crystal & case & theory & sum of Nb atomic spin populations [electrons] & sum of O atomic spin populations [electrons] & sum of Y atomic spin populations [electrons] & sum of Zr atomic spin populations [electrons] \\
\hline
m-ZrO$_2$ & substitutional Y impurity at the Zr site complexed with a substitutional Nb impurity at the Zr site, charge +1, spin 1/2, about C1 symmetry & HSE06 hybrid DFT & 0.00 & 1.04 & -0.01 & -0.04 \\